Simulation summary

CoPSiO (Pmc21) / PET-OMat-S (machine-learned potential) (remark: without LO-TO splitting) / top optical phonon 971 cm-1
Ti2V2C3 (R3m), -1% biaxial strain in the (0001) plane / r2SCAN meta-GGA / volume 10.5 Å³/atom
AgMo6Se8 (R-3) / r2SCAN meta-GGA / volume 21.0 Å³/atom
Bi2SrO6 (P-31m), +1% uniaxial strain along [11-20] / evGW0@PBEsol / calculated band gap 2.81 eV; vs experiment: unstrained Bi2SrO6 (P-31m): optical gap 1.93 eV (diffuse reflectance)
C23H11F5O2S2 (P-1), at 2 GPa / sX-LDA / calculated band gap 1.69 eV
In5NAs2Sb2 (R3m) / MACE-MPA-0 (machine-learned potential) / lowest optical phonon at the zone centre (negative if imaginary) 22.33 cm⁻¹
AuCd-type PtNb / PBEsol+DMFT / largest lasting moment of a d shell in the paramagnet 0.166 μB / largest instantaneous moment of a d shell 1.742 μB / mass enhancement of the quasiparticles 1.118
Sn6CoPd (R-3) / HSE12 / density of states within about 0.2 eV of the Fermi level 0.410 states/eV per atom
MnPt4Ru5 (P4/mmm) / BEEF-vdW (remark: not the ground state; doubtful: it includes the strain energy of another functional's geometry) / energy of formation 0.10 eV/atom
Mn2Pt3Ni3 (Cm) / PET-OMat-S (machine-learned potential) (remark: not the ground state; without LO-TO splitting) / top optical phonon 304 cm-1
CoCr3 (Pm-3n), +1.6% uniaxial strain along [001] / DFT (PBEsol) / energy relative to the unstrained cell 3.503 meV/atom / uniaxial stress, positive in tension 6.565 GPa
Fe2SrBa3Se9 (P3m1) / r2SCAN meta-GGA (remark: not the ground state; without LO-TO splitting) / top optical phonon 210 cm-1